Simulation summary

- delafossite NdCuO2: r2SCAN B/G 4.08, longitudinal sound velocity 5.18 km s⁻¹, v_t 2.23 km s⁻¹, mean sound speed 2.52 km s⁻¹, characteristic Debye temperature Θ 290 K, minimum lattice contribution to the thermal conductivity 0.80 W/mK
- trigonal SrHf(PO4)2 in P-3, #147: r2SCAN B/G 1.13, longitudinal sound velocity 4.20 km s⁻¹, v_t 2.68 km s⁻¹, mean sound speed 2.94 km s⁻¹, characteristic Debye temperature Θ 366 K, minimum lattice contribution to the thermal conductivity 0.93 W/mK
- Rh3PdB2 in Pm: r2SCAN (remark: metallic, and in good metals electrons carry most of the heat) B/G 4.43, longitudinal sound velocity 5.51 km s⁻¹, v_t 2.30 km s⁻¹, mean sound speed 2.60 km s⁻¹, characteristic Debye temperature Θ 337 K, minimum lattice contribution to the thermal conductivity 1.1 W/mK
- hexagonal LaNbGe3 in P6_3/mmc, #194: r2SCAN (remark: metallic, and in good metals electrons carry most of the heat) B/G 1.60, longitudinal sound velocity 5.27 km s⁻¹, v_t 3.07 km s⁻¹, mean sound speed 3.41 km s⁻¹, characteristic Debye temperature Θ 369 K, minimum lattice contribution to the thermal conductivity 0.84 W/mK